DFT results

DFT-r2SCAN predicts that an O atom (bonded to 3 In and 1 Zn; 3.14 Å from the defect) at interstitial H (charge +1; as a hydroxyl; nearest metals In at 2.6 Å, In at 2.7 Å, In at 3.0 Å, In at 3.1 Å and In at 3.1 Å) in amorphous InZnO_x (In/Zn = 2/1) (remark: such values missed their lab check; a learned potential made the glass; includes a lasting rearrangement of the glass; the sign means little, as η is near 1) has a quadrupole coupling C_Q of ¹⁷O of -2.10 MHz and a field-gradient asymmetry η of 0.90. LAK on r²SCAN geometries predicts that an O atom (bonded to 2 Ga and 1 Zn; 2.70 Å from the defect) at an O vacancy (charge 0; the missing O was bonded to 2 Ga and 1 Zn; nearest metals Ga at 1.2 Å, Ga at 1.6 Å, Zn at 2.1 Å, Zn at 2.8 Å and Ga at 3.2 Å) in amorphous GaZnO_x (Ga/Zn = 1/1) (remark: such values missed their lab check; a learned potential made the glass; the sign means little, as η is near 1) has a quadrupole coupling C_Q of ¹⁷O of -4.01 MHz. LAK on r²SCAN geometries predicts that an O atom (bonded to 1 In and 2 Ga; to 1 In, 2 Ga and 1 Zn without the defect; 2.48 Å from the defect) at an O vacancy holding one H (charge -1; as H on metal; the missing O was bonded to 2 Ga and 2 Zn; nearest metals Ga at 1.8 Å, Zn at 2.2 Å, Ga at 2.4 Å, Zn at 3.3 Å and Ga at 3.6 Å) in amorphous oxide with a metal composition of In:Ga:Zn = 1:3:2 (remark: such values missed their lab check; a learned potential made the glass; metals trap two of the electrons, and in HSE06 such forms are almost never as stable as charge +1) has a quadrupole coupling C_Q of ¹⁷O of 4.64 MHz. HSE06 on r²SCAN geometries gives an O atom (bonded to 3 In at 2.04 to 2.15 Å) in amorphous InZnO_x (In/Zn = 5/1) (undefected host, quenched structure no. 4) (remark: such values missed their lab check; a learned potential made the glass) a quadrupole coupling C_Q of ¹⁷O of 5.59 MHz. LAK on r²SCAN geometries predicts that an O atom (bonded to 1 Ga and 3 Zn; 3.98 Å from the defect) at interstitial H (charge +1; as a hydroxyl; nearest metals Zn at 2.4 Å, Ga at 2.4 Å, Ga at 2.6 Å, Zn at 2.6 Å and Ga at 2.8 Å) in amorphous GaZnO_x (Ga/Zn = 2/1) (remark: such values missed their lab check; a learned potential made the glass; includes a lasting rearrangement of the glass) has a quadrupole coupling C_Q of ¹⁷O of -1.27 MHz. HSE06 on r²SCAN geometries gives an O atom (bonded to 3 Zn; 3.32 Å from the defect) at interstitial H (charge +1; as a hydroxyl; nearest metals Zn at 2.3 Å, Ga at 2.6 Å, Ga at 2.7 Å, In at 2.9 Å and Zn at 2.9 Å) in amorphous In-Ga-Zn oxide (In:Ga:Zn = 1:1:4) (remark: such values missed their lab check; a learned potential made the glass) a quadrupole coupling C_Q of ¹⁷O of 3.56 MHz. LAK on r²SCAN geometries predicts that an O atom (neighbours Ga at 1.80 Å (which has 4 O), Ga at 1.95 Å (5 O), In at 2.14 Å (5 O); 2.65 Å from the defect) at interstitial H (charge -1; as H on metal; nearest metals In at 1.9 Å, In at 1.9 Å, In at 2.8 Å, Ga at 3.0 Å and Ga at 3.1 Å) in amorphous In-Ga-Zn oxide (In:Ga:Zn = 2:3:1) (remark: such values missed their lab check; a learned potential made the glass; usually not the lowest form at this charge; includes a lasting rearrangement of the glass) has a quadrupole coupling C_Q of ¹⁷O of 3.61 MHz and a field-gradient asymmetry η of 0.68. LAK on r²SCAN geometries gives an O atom (bonded to 2 Ga; 3.75 Å from the defect) at an O vacancy (charge 0; the missing O was bonded to 3 Ga; nearest metals Ga at 1.4 Å, Ga at 1.7 Å, Ga at 2.3 Å, Ga at 3.3 Å and Ga at 3.4 Å) in amorphous Ga2O3 (remark: such values missed their lab check; a learned potential made the glass; includes a lasting rearrangement of the glass) a quadrupole coupling C_Q of ¹⁷O of 5.52 MHz. HSE06 on r²SCAN geometries gives an O atom (bonded to 1 In, 1 Ga and 2 Zn; 3.87 Å from the defect) at interstitial H (charge +1; as a hydroxyl; nearest metals Zn at 2.5 Å, Ga at 2.5 Å, Zn at 2.5 Å, In at 2.7 Å and In at 2.7 Å) in amorphous oxide with a metal composition of In:Ga:Zn = 2:1:2 (remark: such values missed their lab check; a learned potential made the glass; includes a lasting rearrangement of the glass) a quadrupole coupling C_Q of ¹⁷O of 2.61 MHz. HSE06 on r²SCAN geometries gives an O atom (bonded to 2 In and 1 Ga at 1.83 to 2.22 Å) in amorphous InGaO_x (In/Ga = 1/2) (undefected host, quenched structure no. 3) (remark: such values missed their lab check; a learned potential made the glass) a quadrupole coupling C_Q of ¹⁷O of 5.61 MHz. HSE06 on r²SCAN geometries predicts that an O atom (of a hydroxyl; neighbours In at 2.16 Å (which has 6 O), In at 2.19 Å (6 O), In at 2.40 Å (4 O); H at 0.970 Å; 0.97 Å from the defect) at interstitial H (charge -1; as a hydroxyl; nearest metals In at 2.5 Å, In at 2.5 Å, In at 2.6 Å, In at 2.8 Å and Ga at 3.0 Å) in amorphous InGaO_x (In/Ga = 1/1) (remark: such values missed their lab check; a learned potential made the glass; metals trap two of the electrons, and in HSE06 such forms are almost never as stable as charge +1; includes a lasting rearrangement of the glass) has a quadrupole coupling C_Q of ¹⁷O of -5.89 MHz and a field-gradient asymmetry η of 0.23. DFT-r2SCAN gives an O atom (bonded to 4 Zn; 3.42 Å from the defect) at interstitial H (charge -1; as a hydroxyl; nearest metals Zn at 2.6 Å, In at 2.7 Å, Ga at 2.8 Å, Zn at 2.8 Å and In at 2.8 Å) in amorphous oxide with a metal composition of In:Ga:Zn = 5:1:6 (remark: such values missed their lab check; a learned potential made the glass; it may ionize in a larger cell; metals trap two of the electrons, and in HSE06 such forms are almost never as stable as charge +1) a quadrupole coupling C_Q of ¹⁷O of -1.96 MHz and a field-gradient asymmetry η of 0.22. DFT-r2SCAN predicts that an O atom (bonded to 4 In at 2.12 to 2.26 Å) in amorphous InGaO_x (In/Ga = 2/1) (undefected host, quenched structure no. 7) (remark: such values missed their lab check; a learned potential made the glass) has a quadrupole coupling C_Q of ¹⁷O of 4.72 MHz and a field-gradient asymmetry η of 0.42. LAK on r²SCAN geometries gives an O atom (bonded to 4 Zn; 1.68 Å from the defect) at interstitial H (charge +1; as a hydroxyl; nearest metals Zn at 2.3 Å, Zn at 2.4 Å, Zn at 2.4 Å, Ga at 2.6 Å and Zn at 3.1 Å) in amorphous GaZnO_x (Ga/Zn = 1/5) (remark: such values missed their lab check; a learned potential made the glass; includes a lasting rearrangement of the glass) a quadrupole coupling C_Q of ¹⁷O of 3.11 MHz. DFT-r2SCAN gives an O atom (bonded to 1 In and 2 Zn; to 2 In and 2 Zn without the defect; 1.66 Å from the defect) at interstitial H (charge +1; as a hydroxyl; nearest metals Zn at 2.3 Å, Zn at 2.5 Å, In at 2.8 Å, In at 2.8 Å and In at 3.0 Å) in amorphous InZnO_x (In/Zn = 1/3) (remark: such values missed their lab check; a learned potential made the glass; includes a lasting rearrangement of the glass) a quadrupole coupling C_Q of ¹⁷O of 3.79 MHz and a field-gradient asymmetry η of 0.50. HSE06 on r²SCAN geometries predicts that an O atom (bonded to 1 Ga and 3 Zn at 1.82 to 2.23 Å) in amorphous oxide with a metal composition of In:Ga:Zn = 2:1:3 (undefected host, quenched structure no. 5) (remark: such values missed their lab check; a learned potential made the glass) has a quadrupole coupling C_Q of ¹⁷O of -2.55 MHz. LAK on r²SCAN geometries predicts that an O atom (bonded to 1 In and 3 Zn; 3.69 Å from the defect) at an O vacancy (charge 0; the missing O was bonded to 2 In and 2 Zn; nearest metals In at 1.8 Å, Zn at 1.8 Å, Zn at 2.5 Å, In at 2.7 Å and Zn at 3.1 Å) in amorphous InZnO_x (In/Zn = 1/2) (remark: such values missed their lab check; a learned potential made the glass) has a quadrupole coupling C_Q of ¹⁷O of -2.18 MHz. DFT-r2SCAN gives an O atom (bonded to 3 Ga; 3.04 Å from the defect) at an O vacancy holding one H (charge -1; as H on metal; the missing O was bonded to 3 Ga and 1 Zn; nearest metals Ga at 1.6 Å, Ga at 1.7 Å, Ga at 2.3 Å, Zn at 2.6 Å and Ga at 3.4 Å) in amorphous GaZnO_x (Ga/Zn = 5/1) (remark: such values missed their lab check; a learned potential made the glass; metals trap two of the electrons) a quadrupole coupling C_Q of ¹⁷O of 6.09 MHz and a field-gradient asymmetry η of 0.21. LAK on r²SCAN geometries predicts that an O atom (bonded to 3 Ga; 3.48 Å from the defect) at interstitial H (charge -1; as a hydroxyl; nearest metals Zn at 2.4 Å, Zn at 2.4 Å, Zn at 2.4 Å, Zn at 2.7 Å and Ga at 2.9 Å) in amorphous GaZnO_x (Ga/Zn = 1/2) (remark: such values missed their lab check; a learned potential made the glass; it may ionize in a larger cell; metals trap two of the electrons, and in HSE06 such forms are almost never as stable as charge +1; includes a lasting rearrangement of the glass) has a quadrupole coupling C_Q of ¹⁷O of 4.40 MHz. DFT-r2SCAN gives an O atom (bonded to 2 In and 1 Ga; 3.89 Å from the defect) at interstitial H (charge +1; as a hydroxyl; nearest metals Ga at 2.4 Å, Ga at 2.5 Å, Ga at 2.6 Å, Ga at 2.8 Å and Ga at 3.1 Å) in amorphous InGaO_x (In/Ga = 1/5) (remark: such values missed their lab check; a learned potential made the glass; includes a lasting rearrangement of the glass) a quadrupole coupling C_Q of ¹⁷O of 5.09 MHz and a field-gradient asymmetry η of 0.79. DFT-r2SCAN predicts that an O atom (bonded to 2 In, 1 Ga and 1 Zn; 3.37 Å from the defect) at interstitial H (charge +1; as a hydroxyl; nearest metals Ga at 2.3 Å, In at 2.5 Å, Zn at 2.5 Å, In at 2.8 Å and In at 3.4 Å) in non-crystalline InGaZnO₄ (remark: such values missed their lab check; a learned potential made the glass; includes a lasting rearrangement of the glass; the sign means little, as η is near 1) has a quadrupole coupling C_Q of ¹⁷O of -2.37 MHz and a field-gradient asymmetry η of 0.94. DFT-r2SCAN predicts that an O atom (bonded to 2 In and 1 Zn; 2.71 Å from the defect) at an O vacancy holding one H (charge -1; as H on metal; the missing O was bonded to 2 In and 2 Zn; nearest metals Zn at 1.9 Å, In at 2.2 Å, In at 2.3 Å, Zn at 2.3 Å and Zn at 3.0 Å) in amorphous oxide with a metal composition of In:Ga:Zn = 3:1:1 (remark: such values missed their lab check; a learned potential made the glass; it may ionize in a larger cell; metals trap two of the electrons, and in HSE06 such forms are almost never as stable as charge +1) has a quadrupole coupling C_Q of ¹⁷O of -2.87 MHz and a field-gradient asymmetry η of 0.84. HSE06 on r²SCAN geometries gives an O atom (bonded to 1 Ga and 2 Zn at 1.85 to 1.97 Å) (the lower in coupling of 2 such) in amorphous oxide with a metal composition of In:Ga:Zn = 1:3:6 (undefected host, quenched structure no. 6) (remark: such values missed their lab check; a learned potential made the glass) a quadrupole coupling C_Q of ¹⁷O of 3.63 MHz. DFT-r2SCAN gives an O atom (bonded to 2 In and 2 Ga; 3.29 Å from the defect) at an O vacancy holding one H (charge +1; as H on metal; the missing O was bonded to 1 In, 1 Ga and 2 Zn; nearest metals Zn at 1.9 Å, Zn at 1.9 Å, In at 2.2 Å, Ga at 2.5 Å and Ga at 3.6 Å) in amorphous oxide with a metal composition of In:Ga:Zn = 1:4:1 (remark: such values missed their lab check; a learned potential made the glass) a quadrupole coupling C_Q of ¹⁷O of -2.47 MHz and a field-gradient asymmetry η of 0.83.